DFT results

r2SCAN predicts that SnZn3CdO6 [R3m] has an electron band mass of 0.12 m₀.
PET-MAD-S 1.6 (machine-learned potential) gives ThHfF8 [I-4m2] (remark: without LO-TO splitting) a highest optical phonon frequency at Γ of 558 1/cm.
r2SCAN+D3(BJ)-ATM predicts that AsP7S12 [P1] has an electron band mass of 1.44 m₀.
r2SCAN+D3(BJ)-ATM predicts that In2Si2O7 [Fd-3m] has a mean electronic dielectric constant ε∞ of 3.871, an isotropically averaged refractive index n(λ → ∞) of 1.968 and an extraordinary minus ordinary refractive index of 0.000.